Simulation summary

crystal & space group & system & functional & remark & result \\
\hline
Co & Fm-3m & Mn-H pair (Mn on Co's site and interstitial H), 108-site supercell, 3.05 Å apart, sharing 3 host neighbours, H beside 6 Co & PBEsol on rescaled r2SCAN geometries & not checked against measurements & pair binding energy (positive when binding is favorable) 0.012 eV \\
one Ca atom on free-standing monolayer 1T-PtS2 with one S vacancy in the upper face & - & - & HSE06+rVV10 on r2SCAN+rVV10 geometries & the same calculation in r2SCAN+rVV10 missed its lab check & E_b at the lowest-energy site, relative to the free atom (positive = bound) 4.53 eV; energy of the transition state for crossing the sheet, with the free atom as zero -1.50 eV; most favourable site energy, adatom on the perfect sheet taken as zero -1.65 eV; ΔE_TS for passing through the sheet (ref. adatom on pristine sheet) 1.38 eV \\
single K atom on free-standing monolayer 1H-MoTe₂ with a single Mo vacancy & - & - & rev-vdW-DF2 on r2SCAN+rVV10 geometries & the same calculation in r2SCAN+rVV10 missed its lab check & E_b at the lowest-energy site, relative to the free atom (positive = bound) 2.13 eV; energy of the transition state for crossing the sheet, with the free atom as zero 0.48 eV; most favourable site energy, adatom on the perfect sheet taken as zero -0.93 eV; ΔE_TS for passing through the sheet (ref. adatom on pristine sheet) 1.68 eV \\
copper (Cu) & Fm3̄m & Mn-Cl complex formed by replacing two Cu atoms with one Mn and one Cl, periodic simulation cell of 108 sites & PBEsol on rescaled r2SCAN geometries & the same calculation in r2SCAN missed its lab check on indium's pairs in Cu and Ag & E_b of the most stable configuration found (E_b > 0 for attraction) 0.062 eV \\
Nb & Im-3m & H-O pair (interstitial H and interstitial O), 108-site supercell, 3.41 Å apart, sharing 1 host neighbour, H beside 4 Nb, O beside 6 Nb & RPBE on rescaled r2SCAN geometries & not checked against measurements & pair binding energy (positive when binding is favorable) -0.017 eV \\
ruthenium aluminide (RuAl) & Pm3̄m & interstitial N-N pair, CsCl-type structure, 108-site supercell, separation 4.24 Å, 1 shared host neighbour, each N with 2 Al and 4 Ru neighbours & PBEsol on rescaled r2SCAN geometries & not checked against measurements & pair binding energy (positive when binding is favorable) -0.047 eV \\
Ru & P63/mmc & Si-Cl pair (Si on Ru's site and Cl off-centre on a vacant Ru site), 96-site supercell, 3.61 Å apart, on lattice sites 3.79 Å apart, sharing 2 host neighbours, Cl beside 3 Ru & DFT (r2SCAN) & this method missed its lab check on indium's pairs in Cu and Ag; may include binding to the vacancy beside Cl; the interaction reaches far, so further shells and periodic images may matter & pair binding energy (positive when binding is favorable) -0.079 eV \\
one B atom on free-standing monolayer 1H-WSe2 with two Se vacancies, one in each face and as close as they can be & - & - & r2SCAN+rVV10 & barely checked against measurements & E_b (most stable site, vs. free atom, positive when bound) 5.73 eV; energy of the most stable site referenced to the pristine-sheet adatom -3.68 eV \\
one Pb atom on free-standing monolayer 1H-MoSe2 with a vacancy of one Mo and three of its Se neighbours (cut from the upper face) & - & - & r2SCAN+rVV10 & this method missed its lab check & E_b at the lowest-energy site, relative to the free atom (positive = bound) 3.12 eV; energy of the transition state for crossing the sheet, with the free atom as zero -1.97 eV; relative energy of the deepest site (zero: Pb atom in its bulk) -0.02 eV; ΔE_TS for passing through the sheet (ref. bulk Pb) 1.13 eV; most favourable site energy, adatom on the perfect sheet taken as zero -2.07 eV; ΔE_TS for passing through the sheet (ref. adatom on pristine sheet) -0.91 eV \\
one rhenium atom on free-standing monolayer 1H-WSe₂ with oxygen in place of one selenium of the upper face & - & - & RPBE on r2SCAN+rVV10 geometries & the same calculation in r2SCAN+rVV10 missed its lab check; a lower state that displaces an atom of the sheet isn't counted & E_b at the lowest-energy site, relative to the free atom (positive = bound) 1.73 eV; most favourable site energy, adatom on the perfect sheet taken as zero -1.66 eV \\
aluminum (Al) & Fm3̄m & pair of substitutional manganese atoms on the Al sublattice, 108-site supercell, 3.96 Å apart on lattice sites 3.99 Å apart, 4 shared host neighbours, parallel moments & PBEsol on rescaled r2SCAN geometries & the same calculation in r2SCAN missed its lab check on indium's pairs in Cu and Ag; may not be converged with the k-mesh & pair binding energy (positive when binding is favorable) 0.024 eV \\
nickel monosilicide (NiSi) & Pnma & complex of substitutional Pt_Ni with off-centre O_Ni, MnP-type, 96-site supercell, pair separation 3.63 Å, lattice-site separation 2.69 Å, no common host neighbors, O coordinated by 3 Si & RPBE on rescaled r2SCAN geometries & not checked against measurements; may include binding to the vacancy beside O; the interaction reaches far, so further shells and periodic images may matter & pair binding energy (positive when binding is favorable) 0.083 eV \\
Pb adatom on free-standing single-layer hexagonal BN with a four-atom vacancy (one N plus its three nearest neighbours) whose 6 rim atoms are singly H-terminated & - & - & rev-vdW-DF2 on r2SCAN+rVV10 geometries & the same calculation in r2SCAN+rVV10 missed its lab check & E_b at the lowest-energy site, relative to the free atom (positive = bound) 0.62 eV; energy of the transition state for crossing the sheet, with the free atom as zero 1.17 eV; most favourable site energy, adatom on the perfect sheet taken as zero -0.14 eV; ΔE_TS for passing through the sheet (ref. adatom on pristine sheet) 1.66 eV \\
one H atom on free-standing monolayer h-BN, six-atom hole of one ring & - & - & HSE06-D3(BJ) on r2SCAN+rVV10 geometries & barely checked against measurements & E_b (most stable site, vs. free atom, positive when bound) 3.70 eV; adsorption energy referenced to ½ H₂, at the deepest site -1.44 eV; energy of the most stable site referenced to the pristine-sheet adatom -3.67 eV \\
one Nb atom on free-standing graphene with a divacancy whose 4 rim atoms are replaced by N and O in turn & - & - & HSE06+rVV10 on r2SCAN+rVV10 geometries & the same calculation in r2SCAN+rVV10 missed its lab check & E_b at the lowest-energy site, relative to the free atom (positive = bound) 6.33 eV; energy of the transition state for crossing the sheet, with the free atom as zero -3.51 eV; most favourable site energy, adatom on the perfect sheet taken as zero -5.13 eV; ΔE_TS for passing through the sheet (ref. adatom on pristine sheet) -2.31 eV \\
rhodium metal (Rh) & Fm3̄m & interstitial N-N pair, periodic simulation cell of 108 sites & DFT (r2SCAN) & not checked against measurements & E_b of the most stable configuration found (E_b > 0 for attraction) -0.019 eV \\
W & Im-3m & Al-O pair (Al on W's site and interstitial O), 108-site supercell & DFT (r2SCAN) & not checked against measurements; the interaction reaches far, so further shells and periodic images may matter & E_b of the most stable configuration found (E_b > 0 for attraction) 1.541 eV \\
one C atom on free-standing graphene with a four-atom hole (one C and its three neighbours) & - & - & r2SCAN+rVV10 & barely checked against measurements & E_b (most stable site, vs. free atom, positive when bound) 8.51 eV; energy of the most stable site referenced to the pristine-sheet adatom -7.51 eV \\
isolated Re atom on suspended graphene with a 555-777 reconstructed double vacancy & - & - & rev-vdW-DF2 on r2SCAN+rVV10 geometries & the same calculation in r2SCAN+rVV10 missed its lab check & E_b at the lowest-energy site, relative to the free atom (positive = bound) 2.15 eV; energy of the transition state for crossing the sheet, with the free atom as zero -0.26 eV; most favourable site energy, adatom on the perfect sheet taken as zero -2.10 eV; ΔE_TS for passing through the sheet (ref. adatom on pristine sheet) -0.21 eV \\
one Ga atom on free-standing monolayer 1H-MoS2 with three empty S columns about one ring & - & - & RPBE on r2SCAN+rVV10 geometries & the same calculation in r2SCAN+rVV10 missed its lab check & E_b at the lowest-energy site, relative to the free atom (positive = bound) 2.63 eV; energy of the transition state for crossing the sheet, with the free atom as zero -1.44 eV; most favourable site energy, adatom on the perfect sheet taken as zero -1.87 eV; ΔE_TS for passing through the sheet (ref. adatom on pristine sheet) -0.69 eV \\
one N atom on free-standing monolayer h-BN with a four-atom hole (one B and its three neighbours) & - & - & HSE06-D3(BJ) on r2SCAN+rVV10 geometries & barely checked against measurements & E_b (most stable site, vs. free atom, positive when bound) 6.52 eV; adsorption energy referenced to ½ N₂, at the deepest site -1.65 eV; energy of the most stable site referenced to the pristine-sheet adatom -6.32 eV \\
iridium (Ir) & Fm3̄m & pair of substitutional manganese atoms on the Ir sublattice, AFM pair configuration, d = 4.72 Å vs 4.72 Å on the ideal lattice, 2 host neighbors in common, 108-site cell & PBEsol on rescaled r2SCAN geometries & the same calculation in r2SCAN missed its lab check on indium's pairs in Cu and Ag & pair binding energy (positive when binding is favorable) -0.017 eV \\
one Br atom on suspended monolayer graphene with a mono-H-terminated V6 vacancy (6 terminated rim atoms) & - & - & HSE06-D3(BJ) on r2SCAN+rVV10 geometries & barely checked against measurements & E_b (most stable site, vs. free atom, positive when bound) 1.12 eV; adsorption energy referenced to ½ Br₂, at the deepest site 0.03 eV; energy of the most stable site referenced to the pristine-sheet adatom -0.54 eV \\
single Nb atom on freestanding 1H-MoTe₂ monolayer with one Te vacancy in the top Te layer & - & - & HSE06+rVV10 on r2SCAN+rVV10 geometries & the same calculation in r2SCAN+rVV10 missed its lab check & E_b at the lowest-energy site, relative to the free atom (positive = bound) 6.57 eV; most favourable site energy, adatom on the perfect sheet taken as zero -4.26 eV \\